Q: What does PET-OMat-S (machine-learned potential) give for neutral scandium on the aluminum site in ordered Sc0.75Al0.25N [Pmmm] (under +0.75% of biaxial strain in the (100) plane ({110} on the underlying cubic axes), 32-atom cell, from the pure elements)?
A: The formation energy is -1.8 eV.

Task: estimate the DFT-r2SCAN result for neutral titanium on the tin site in TiSnS3Se [P3m1] (under +1.6% of biaxial strain in the (0001) plane, 24-atom cell, from the pure elements) (remark: doubtful: it includes the strain energy of another functional's geometry).
Answer: formation energy -2.5 eV

Q: What does DFT-PBE give for a neutral aluminum-site vacancy in ordered Ga0.5Al0.5P [R3m] (28-atom cell, from the pure elements)?
A: The formation energy is 2.9 eV.

Task: estimate the DFT-PBE result for a neutral cesium-site vacancy in CsRbGeF6 [F-43m] (36-atom cell, from the pure elements).
Answer: formation energy 7.1 eV